Computed values

Calculations on gaseous Co(EtCp)I with ωB97M-V//ωB97X-D3(BJ) yield a ground-state spin multiplicity (2S+1) of 4. With ωB97M-V//ωB97X-D3(BJ), we obtain for gaseous MnCp(CO)(CNMe)⁻ (anion of: carbonyl(cyclopentadienyl)(methyl isocyanide)manganese) (remark: spin-contaminated) a multiplicity of the electronic ground state of 2. Calculations on gaseous Sb(CH3NCH2)(N(CH3)2)2 with ωB97M-V//ωB97X-D3(BJ) yield a ground-state spin multiplicity (2S+1) of 2. Calculations on gaseous Re(HCOO)Cl4 with ωB97M-V//ωB97X-D3(BJ) yield a ground-state spin multiplicity (2S+1) of 3. With ωB97M-V//ωB97X-V, we obtain for gaseous W(HCOO)Br4 a ground-state spin multiplicity (2S+1) of 2. Calculations on gaseous V(OH)(OEt)3⁺ (cation of: triethoxo(hydroxo)vanadium) with ωB97M-V//ωB97X-D3(BJ) yield a multiplicity of the electronic ground state of 1. With ωB97M-V//ωB97X-D3(BJ), we obtain for gaseous Pt(OH)(hfac)⁻ (anion of: (hexafluoroacetylacetonato)(hydroxo)platinum) a multiplicity of the electronic ground state of 2. With ωB97M-V//ωB97X-D3(BJ), we obtain for gaseous W(CH3S)Br4 a ground-state spin multiplicity (2S+1) of 2.